DFT results

At the r2SCAN meta-GGA level, Cu5Al3 (No. 65) shows a K0 of 144 GPa.
According to r2SCAN meta-GGA, CrFeAs (No. 216) has a magnetic moment of 0.34 μB per atom.
At the r2SCAN meta-GGA level, La2Pd3Al4Sn (No. 115) shows a total DOS at the Fermi energy calculated with SOC of 0.59 per eV per atom.
At the r²SCAN+rVV10 level, KAuBr2 (No. 166) shows a mh (∥ ab) of 6.4 mₑ and a hole effective mass along c of 1.2 mₑ.
According to r2SCAN meta-GGA, Mg6Pt2Au (P-3m1) has a per-atom electron population of the occupied Pt(5d) states of 9.5, an EF-referenced center of mass of the occupied Pt 5d partial DOS of -3.22 eV, a per-atom electron population of the occupied Au(5d) states of 9.8 and an EF-referenced center of mass of the occupied Au 5d partial DOS of -5.22 eV.
According to HSE06 hybrid DFT, MnAmO3 (No. 62) has a theoretical minimum direct energy gap of 1.69 eV.
According to r2SCAN meta-GGA, Ba2Pd6InAl (No. 12) has an ε1 at 633 nm of 3.0 and an ε2 at 633 nm of 20.
According to r²SCAN+U, UOCl2 (No. 55) has a single-crystal elastic constant C44 of 10.5 GPa, a single-crystal elastic constant C55 of 16.9 GPa and a single-crystal elastic constant C66 of 11.9 GPa.
According to r²SCAN+rVV10, Cs2Sr3I8 (No. 12) has a mean Bader charge on cesium atoms of 0.84 e, a mean Bader charge on strontium atoms of 1.55 e and a mean Bader charge on iodine atoms of -0.79 e.
According to r²SCAN+rVV10, Cs2Bi2NpS6 (No. 12) has an energy separation to the next valence band of the same spin of 0.07 eV.
At the r2SCAN meta-GGA level, Sc8Zr2In (No. 12) shows a Bader volume averaged over Sc sites of 17.7 Å^3, a Bader volume averaged over Zr sites of 39.7 Å^3 and a Bader volume averaged over In sites of 41.8 Å^3.
At the r2SCAN meta-GGA level, Ca3WO5Cl2 (No. 62) shows a theoretical SOC-corrected minimum direct gap of 3.90 eV.
According to r2SCAN meta-GGA, AgAu5Sb (No. 123) has a shear modulus G of 18.6 GPa, a Young's modulus of 52.8 GPa, a lateral contraction ratio ν of 0.42, a theoretical density of 14.7 g/cm3, a bulk modulus (K) of 112 GPa and an elastic anisotropy (universal index) of 0.63.
At the r2SCAN meta-GGA level, BaIr2Sn2 (No. 139) shows a shear modulus G of 31.0 GPa, a Young's modulus of 85.0 GPa, a lateral contraction ratio ν of 0.37, a theoretical density of 10.8 g/cm3, a bulk modulus (K) of 110 GPa and an elastic anisotropy (universal index) of 0.14.
According to r²SCAN shifted to the HSE06 gap + SOC, SrNpN3 (No. 12) has a refractive index at 589 nm nearly normal to the bc plane of 3.03, a refractive index at 589 nm at 4° to the c axis of 3.57 and a real part of the refractive index for E ∥ b at 589 nm of 3.58.
According to r2SCAN meta-GGA, U2N3H (No. 12) has a V/N of 12.5 Å3/atom.